{"compound": "o-Ni4B3", "system": "(301) face, no spin", "method": "r2SCAN", "surface energy [J/m2]": 2.49}
{"compound": "N1 Ta1 Zr1", "space_group": "#156", "system": "(01-12) face", "method": "r2SCAN", "surface energy [J/m2]": 2.50}
{"compound": "Al1 Fe3 Mn4", "space_group": "#8", "system": "(100) face", "method": "r2SCAN", "surface energy [J/m2]": 2.00}
{"compound": "B1 Hf5 Pb3", "space_group": "#193", "system": "(11-20) face", "method": "r2SCAN", "surface energy [J/m2]": 1.31}
{"compound": "Mg27 S1 Se26", "space_group": "#225", "system": "(100) face", "method": "r2SCAN", "surface energy [J/m2]": 0.39}
{"compound": "Pd2 Sb1 Sr2", "space_group": "#15", "system": "(021) face", "method": "r2SCAN+rVV10", "surface energy [J/m2]": 0.94}
{"compound": "Ge1 O1 Sc1", "space_group": "#129", "system": "(100) face", "method": "r2SCAN", "surface energy [J/m2]": 1.06}
{"compound": "Ca2 H1 Sb1", "space_group": "#129", "system": "(111) face", "method": "r2SCAN", "surface energy [J/m2]": 0.58}